First-principles data

crystal & space group & case & functional & remark & surface energy per unit area [J/m2] \\
\hline
Pb$_4$HfTi$_3$O$_{12}$(11$\bar{2}$0) & No. 160 & - & r²SCAN & - & 1.59 \\
Sc$_5$MgCu$_4$(101) & No. 83 & - & r²SCAN & - & 1.48 \\
VFePt$_2$(102) & No. 123 & - & r²SCAN & - & 2.05 \\
BaCu3Si & Pmma & (001) surface & r²SCAN & - & 0.63 \\
Sr$_2$HfSiO$_6$(210) & No. 225 & - & r²SCAN & - & 1.41 \\
La$_2$Si$_3$(010) & No. 63 & - & r²SCAN & - & 0.71 \\
Ba$_2$SiH$_4$(301) & No. 44 & - & r²SCAN+rVV10 & may be polar & 0.43 \\
pyrochlore Dy$_2$Mn$_2$O$_7$(211) & - & - & r²SCAN & - & 1.97 \\
Co5SiB2 & I4/mcm & (213) surface & r²SCAN & - & 2.37 \\
Co$_3$Al$_4$(01$\bar{1}$5) & No. 166 & - & r²SCAN & - & 2.07 \\
Be$_2$GeSiAs$_4$(116) & No. 82 & - & r²SCAN & - & 1.06 \\
Ca3Zn2Ta2SiO12 & I41/acd & (211) surface & r²SCAN & - & 1.50 \\
SrCN$_2$ (strontium cyanamide) & No. 194 & (10$\bar{1}$1) surface plane & r²SCAN & - & 0.68 \\
La$_4$Sc$_4$PSe$_{10}$Br(011) & No. 1 & - & r²SCAN & - & 0.60 \\
Cs$_2$MgTe$_2$(010) & No. 72 & - & r²SCAN & - & 0.12 \\
Pb$_2$ZrO$_4$(110) & No. 135 & - & r²SCAN & - & 0.37 \\
Ba$_4$Pb$_2$Ga$_3$Ta$_3$O$_{18}$(100) & No. 44 & - & r²SCAN & - & 0.88 \\
Hf$_4$Ge$_2$N$_3$(10$\bar{1}$2) & No. 164 & - & r²SCAN & - & 1.60 \\
DyNiTl(20$\bar{2}$1) & No. 189 & non-spin-polarized & r²SCAN & - & 1.15 \\
Li$_{10}$BaLa$_4$Al$_4$SiO$_{20}$(221) & No. 8 & - & r²SCAN & - & 1.25 \\
BaMnO$_2$(01$\bar{1}$2) & No. 152 & - & r²SCAN & - & 0.89 \\
Nb$_{12}$SnSi$_5$C$_6$(21$\bar{3}$0) & No. 189 & - & r²SCAN & - & 2.14 \\
NiIrSb & P63/mmc & (10-12) surface, no spin & r²SCAN & perhaps lowered by a distortion & 0.49 \\
VO$_2$Cl (vanadium dioxide chloride) & No. 85 & (101) surface plane & r²SCAN+rVV10 & - & 0.25 \\